[rev-vdW-DF2] MoCl on Si-terminated tetragonal MoSi2(112): shortest Mo–Si bond length between adsorbate and surface = 2.49 Å, nearest-neighbor distance from adsorbate Mo to surface Mo = 3.23 Å, internal Mo-Cl bond length of the adsorbate = 2.28 Å